{"formula": "SiOCH, modeled as methylated amorphous SiO2 with 2.8 Si-CH3 and 1.4 OH per nm²", "case": "tetrakis(dimethylamido)molybdenum adsorbed, 1.45 nm² cell, gas at 10 Pa", "xc": "transition-state theory on ωB97M-V//r2SCAN+rVV10", "remark": "not checked against measurements; one patch of a glass that a learned potential made; the slab may have a lower form", "log10 of the equilibrium fractional coverage of the molecular (non-dissociated) precursor state at 250 °C, ignoring its reactions": -6.3}